First-principles data

Task: estimate the r²SCAN result for the (010) surface of CsHS2O7 (space group P-1) (7.6 Å film).
Answer: calculated smallest direct gap 6.290 eV

Task: estimate the PBEsol result for the (010) surface plane of magnesium tantalum oxide (Mg2Ta2O7) (space group P-1, no. 2) (slab thickness = 10.3 Å).
Answer: calculated smallest direct gap 4.131 eV

Q: What does LDA give for a free-standing 2D crystal of zirconium tin selenide (ZrSn3Se8) (space group P2/m, no. 10) (2-layer-thick film) (remark: doubtful: the gap is so narrow that the bands may be crossed or inverted)?
A: The calculated smallest direct gap is 0.185 eV.

Q: What does HISS+SOC give for Sr2AuSb (space group Fm-3m)?
A: The calculated smallest direct gap is 0.778 eV.

Task: estimate the HSEsol+SOC result for As2BGa2Sb(100) (space group Imm2, no. 44) (slab thickness = 5.8 Å).
Answer: calculated smallest direct gap 0.954 eV

Q: What does optB88-vdW give for a (101)-oriented film of FIRb (about 8 Å thick, orientation given in the ordered crystal's axes, with cesium in place of the outermost rubidium)?
A: The calculated smallest direct gap is 1.624 eV.

Task: estimate the r²SCAN+D3(BJ)-ATM result for the (010) surface of SrLaCuTe3 (space group P21/m) (6.6 Å film).
Answer: calculated smallest direct gap 1.112 eV

Q: What does HSE06 give for Br4NbOTl (space group C2, no. 5)?
A: The calculated smallest direct gap is 2.120 eV.